First-principles data

| compound | symmetry | case | functional | result |
|---|---|---|---|---|
| AgCu2Ga | P-6m2 | same cell size and shape as AgCu2Al | PBEsol | density of states within about 0.2 eV of the Fermi energy 0.222 states/eV per atom; Fermi-surface average of vF 9.863 10⁵ m/s |
| LaRhGe3 | I4mm | - | PBEsol | density of states within about 0.2 eV of the Fermi energy 0.318 states/eV per atom |
| CaLiBi | I4/mmm | - | HSE06 | density of states within about 0.2 eV of the Fermi energy 0.176 states/eV per atom; G_VRH 16.78 GPa; aggregate Young's modulus Y (VRH) 42.97 GPa; elastic constant C11 57.85 GPa; elastic constant C12 31.74 GPa; elastic constant C13 9.66 GPa |
| TiTaC2 | R3m | - | PBEsol | density of states within about 0.2 eV of the Fermi energy 0.456 states/eV per atom; Fermi-surface average of vF 3.452 10⁵ m/s |